Calculated properties

Within r2SCAN-D4/SMD//B3LYP-D4 with 12 explicit outer waters, the aqueous equilibrium [TaO(OH)4(H2O)]⁻ + C4H6O6 ⇌ [Ta(C4H3O6)(OH)3]⁻ + 3 H2O (ligand, in any protonation state: L-tartrate) (remark: not checked against measurements, and ωB97M-V/SMD's mean absolute error on binding constants is 1.8 log units) is found to have a decimal logarithm of the equilibrium constant K at 25 °C of 14.6.

Within PBEsol, a free-standing 0.39 nm thick (100) film of Pt (Fm-3m) (2 atomic layers, 300 K, current along [011]) (remark: not checked against measurements) is found to have a ballistic Landauer conductance per unit width at μ − EF = -0.2 eV of 6.04 G₀/nm, a ballistic Landauer conductance per unit width at μ − EF = -0.1 eV of 6.76 G₀/nm, a ballistic Landauer conductance per unit width at μ − EF = +0.1 eV of 9.13 G₀/nm and a ballistic Landauer conductance per unit width at μ − EF = +0.2 eV of 8.79 G₀/nm.

An H atom (of a hydroxyl; nearest O at 0.969 and 2.31 Å; its O has Ga at 1.83 Å (which has 4 O)) at interstitial H (charge -1; as a hydroxyl; nearest metals Ga at 2.3 Å, Ga at 2.8 Å, In at 3.3 Å, In at 3.3 Å and In at 3.6 Å) in amorphous InGaZnO4 generated with a cooling rate of 270 K/ps was studied in HSE06 on r2SCAN geometries (remark: such values missed their lab check, which had only other elements; a learned potential made the glass; metals trap two of the electrons, and in HSE06 such forms are almost never as stable as charge +1), where its ²H C_Q equals 0.298 MHz and its asymmetry ηQ of the quadrupole coupling tensor equals 0.05.

gaseous AsF5⁺ (doublet, in loosely held pieces, cation of: arsenic pentafluoride) was studied in ωB97X-D3(BJ), where its vibrational zero-point energy equals 0.316 eV, its lowest harmonic vibrational wavenumber equals 16 1/cm and its highest harmonic frequency ω_max equals 912 1/cm.

Within r2SCAN on r2SCAN+rVV10 geometries, scandium substituted on the hafnium site at the 180° domain wall on (010) in ferroelectric Pca2_1 Hf0.5Zr0.5O2 (wall propagation by O passage through the cation plane, tetragonal mode flipped with zero polar-layer shift (local Pbca stacking), (001)-layered cations, defect charge -1, located at (0, 0, 0) of the nonpolar prototype cell, areal defect density 1/(53 Å²)) (remark: not checked against measurements) is found to have a total barrier to moving the same area of domain wall with no defect present of 0.774 eV.

Within r2SCAN with a full core hole, an O atom (neighbours Zn at 1.93 Å (which has 4 O), Zn at 1.95 Å (4 O), In at 2.14 Å (6 O), Ga at 2.16 Å (5 O); 3.12 Å from the defect) at an O vacancy (charge 0; the missing O was bonded to 1 Ga and 2 Zn; nearest metals Ga at 1.6 Å, Zn at 1.6 Å, Zn at 2.8 Å, Zn at 3.0 Å and Zn at 3.3 Å) in amorphous In-Ga-Zn oxide (In:Ga:Zn = 2:1:1) (1 eV broadening, energy scale calibrated to ZnO's measured peak) (remark: not checked against measurements; a learned potential made the glass) is found to have an O K-edge σ_abs at peak 1 of 4 of 0.79 Mb, an oxygen K-edge photoabsorption cross section at peak 2 of 4 of 0.93 Mb, an O K-edge absorption cross section at the 3rd of 4 peaks of 0.83 Mb and a photoabsorption cross-section σ at O K-edge peak 4 of 4 of 0.78 Mb.

the gas-phase reaction W(NH2)5 → W(NH2)4 + NH2 was studied in a collision-limit estimate on ωB97M-V//PBE0-D3(BJ) (remark: not checked against measurements; a ground state's spin is unsure), where its log10 of the upper-bound first-order rate constant (s⁻¹) in the high-pressure limit at 200 °C equals -19.0, its log10 of the upper-bound first-order rate constant (s⁻¹) in the high-pressure limit at 300 °C equals -12.7 and its log10 of the upper-bound first-order rate constant (s⁻¹) in the high-pressure limit at 400 °C equals -8.3.

Within HSE06, an interstitial H atom near the interface of a HfO2 layer on Si(001) (3.7 Å from interface 1 into the Si, upper Si(001)–HfO2 interface, q = +1: bonded to 2 Si, q = -1: bonded to 1 Si) (remark: one site in one model; shallow levels aren't counted; its depth differs with its charge) is found to have a q(EF = E_VBM), Si of 1 e and a most stable charge state for a Fermi level at the Si conduction-band edge of -1 e.

The reaction N-Hf(C5H5)(NMe2)2* + N2H4 → N-Hf(C5H5)(NMe2)(NHNH2)* + HNMe2 (co-reactant's ligand exchange; following N-H* + HfCp(NMe2)3 → N-Hf(C5H5)(NMe2)2* + HNMe2; the grafted Hf is bonded to one NH of the surface) on β-Si3N4 (0001) surface with NH2 and NH densities of 6.0 and 6.0 nm⁻², respectively (A = 1.50 nm² per surface cell) was studied in r2SCAN+rVV10, where its Bader charge of the reacting Hf atom at the transition state equals 2.41 e and its Bader charge of the reacting H atom at the transition state equals 0.49 e.

Within optB88-vdW//rev-vdW-DF2, the reaction HCl* + O* → OH* + Cl* on Si-terminated C49-TiSi2(021) (axes a < c < b) (remark: the same calculation in rev-vdW-DF2 missed its lab check) is found to have a transition-state energy relative to the separately adsorbed reactants of 0.01 eV.

The recoil ejection of Si from the surface of Si(111) with a monolayer of H in on-top sites (one per top-layer Si) (kick along the outward normal to the Si atom, which has 4 Si-Si bonds to the surface and lies 2.26 Å below the highest atom, 1.15 nm² cell at 0 K) was studied in PBEsol on r2SCAN geometries (remark: the same calculation in r2SCAN missed its lab check on differences between elements' cohesive energies), where its neutral Si removal energy at frozen geometry equals 9.24 eV.

interstitial sulfur at an asymmetric 70° grain boundary in hexagonal close-packed ruthenium, boundary planes (10 -6 -4 1)/(8 -6 -2 -9) (MLIP stability rank 55/76 (rank 1 most stable), solute coverage 0.99 atoms/nm²) was studied in r2SCAN + Landauer transport (remark: this method missed its lab check on pure metals' clean boundaries), where its RA_doped − RA_clean equals 0.125 fΩ m², its area-normalized resistance equals 0.884 fΩ m², its mean electron reflection probability for incidence from the (10 -6 -4 1) grain equals 55.6 %, its mean electron reflection probability for incidence from the (8 -6 -2 -9) grain equals 60.9 % and its ballistic Landauer conductance per unit area equals 0.6587 ×10¹⁵ S/m².

Within HISS, a vacancy of Si in α-quartz SiO2 (P3221) (net spin 1 μB at charge -1 and 0 μB at charge -2, in a metastable form at charge -2) (remark: one charge is never the lowest (negative U); one vibration describes it poorly; such barriers missed their lab check, and real ones can be far lower) is found to have a classical e⁻ capture barrier (CCD curve crossing, q_initial = -1) of 1.44 eV, a non-radiative electron-capture barrier by Marcus theory, starting from charge state -1 of 0.95 eV and a Marcus-theory energy barrier to hole capture, initial charge -2 of 2.11 eV.

Within LAK on r2SCAN geometries, a Ga atom (with a share of the trapped electrons; neighbours O at 1.90, 1.91 and 1.95 Å; nearest metal Zn at 2.36 Å; 3.81 Å from the defect) at an O vacancy holding one H (charge -1; as H on metal; the missing O was bonded to 2 In, 1 Ga and 1 Zn; nearest metals Ga at 1.8 Å, In at 1.9 Å, Zn at 2.6 Å, In at 3.0 Å and Ga at 3.6 Å) in amorphous In-Ga-Zn-O (In:Ga:Zn = 1:3:2) (remark: such values missed their lab check; a learned potential made the glass; it may ionize in a larger cell; metals trap two of the electrons, and in HSE06 such forms are almost never as stable as charge +1) is found to have a C_Q (e²qQ/h) of ⁷¹Ga of -23.5 MHz and an asymmetry ηQ of the quadrupole coupling tensor of 0.81.

the elementary step CH3CO* + O* → CH2CO* + OH* on Mo(110) was studied in r2SCAN+rVV10//rev-vdW-DF2 (remark: not checked against measurements), where its reaction energy E_rxn, non-interacting separate adsorbates equals 0.90 eV.

Within ωB97X-D3(BJ), gaseous IrMe(CO)2⁻ (doublet, anion of: dicarbonyl(methyl)iridium) is found to have a lowest Hirshfeld spin population among the carbonyl ligands of 0.10 and a highest spin population of a single coordinated CO from Hirshfeld analysis of 0.22.